Simulation summary

| Crystal | System | Method | Remark | Result |
|---|---|---|---|---|
| an O vacancy holding two H in amorphous InGaZnO4 (cooled at 270 K/ps) | Fermi level at the conduction band minimum, against ½O2 and ½H2 | hybrid DFT (HSE06) | a learned potential made the glass; not checked against measurements | standard deviation of the defect formation energy across sites (q = +2) 0.55 eV; standard deviation of the defect formation energy across sites (q = 0) 0.71 eV |
| an O vacancy holding one H in amorphous In-Ga-Zn oxide (In:Ga:Zn = 3:1:1) | Fermi level at the conduction band minimum, against ½O2 and ½H2 | hybrid DFT (HSE06) | a learned potential made the glass; not checked against measurements | standard deviation of the defect formation energy across sites (q = +1) 0.43 eV |
| an O vacancy holding one H in amorphous In-Zn oxide (In:Zn = 1:5) | Fermi level at the conduction band minimum, against ½O2 and ½H2 | HISS | a learned potential made the glass; not checked against measurements; some of its traps are shallow in r2SCAN, and may ionise in a larger cell | standard deviation of the defect formation energy across sites (q = -1) 0.66 eV |
| substitutional fluorine impurity (F_O) in amorphous In-Ga-Zn-O of composition In:Ga:Zn = 1:3:6 | E_F at the CBM, chemical potentials referenced to ½F₂ and ½O₂ | DFT (r2SCAN) | a learned potential made the glass; not checked against measurements | standard deviation of the defect formation energy across sites (q = +1) 0.25 eV |
| O-site Cl in amorphous In-Ga mixed oxide ([In]:[Ga] = 1:2) | E_F at the CBM, chemical potentials referenced to ½Cl₂ and ½O₂ | HISS | a learned potential made the glass; not checked against measurements; some of its traps are shallow in r2SCAN, and may ionise in a larger cell | standard deviation of the defect formation energy across sites (q = -1) 0.68 eV |
| interstitial Cl in amorphous In-Zn oxide (In:Zn = 1:2) | Fermi level at the conduction band minimum, against ½Cl2 | DD-PBE0 | a learned potential made the glass; not checked against measurements | standard deviation of the defect formation energy across sites (q = -1) 0.26 eV |
| interstitial F in amorphous In-Ga-Zn oxide (In:Ga:Zn = 1:1:2) | Fermi level at the conduction band minimum, against ½F2 | HSE06 (relaxed in HSE06) | a learned potential made the glass; not checked against measurements | standard deviation of the defect formation energy across sites (q = -1) 0.34 eV |
| vacant O site in amorphous In–Ga–Zn oxide (In:Ga:Zn = 4:2:3) | Fermi level at the conduction band edge, relative to ½O₂ | hybrid DFT (HSE06) | a learned potential made the glass; not checked against measurements | standard deviation of the defect formation energy across sites (q = +2) 0.73 eV |
| substitutional chlorine impurity (Cl_O) in amorphous In-Ga-Zn-O of composition In:Ga:Zn = 10:1:1 | E_F at the CBM, chemical potentials referenced to ½Cl₂ and ½O₂ | DFT (r2SCAN) | a learned potential made the glass; not checked against measurements; some sites trap no further electrons | standard deviation of the defect formation energy across sites (q = +1) 0.63 eV |
| oxygen vacancy (V_O) in amorphous indium zinc oxide with In:Zn = 2:1 | Fermi level at the conduction band edge, relative to ½O₂ | HSE06 (relaxed in HSE06) | a learned potential made the glass; not checked against measurements; some of its traps are shallow in r2SCAN, and may ionise in a larger cell | standard deviation of the defect formation energy across sites (q = 0) 0.43 eV |